Computed values

| crystal | space group | case | theory | result |
|---|---|---|---|---|
| full-Heusler AuBa$_2$Sb | - | (331) facet | r2SCAN+rVV10 | γ$_{surf}$ 0.6 J m-2 |
| monoclinic Li$_2$Nb$_3$O$_3$ | P2/m, #10 | - | DFT-r2SCAN | volumetric mass density 6.33 g/cm³; energy above the convex hull of competing phases 105 meV atom⁻¹; atomization energy per atom 5.75 eV atom⁻¹; N(E$_F$) 0.27 per eV per atom |
| monoclinic Se$_5$Zr$_2$ | P2$_1$/m, #11 | - | r2SCAN+rVV10 | volumetric mass density 5.50 g/cm³; atomization energy per atom 5.02 eV atom⁻¹ |
| CoWO3(BO3) | P-1 | - | r2SCAN+U | magnetic moment 0.0 μB/atom |